DFT results

Ti4O [Pm-3m], with the lattice vectors of Zr4O by DFT-PBEsol (remark: without LO-TO splitting) → highest-frequency Γ mode without LO–TO splitting 294 cm^-1
YNb2B6 [P6/mmm] by DFT-r2SCAN → electrical resistivity at 300 K 11.4 micro-ohm cm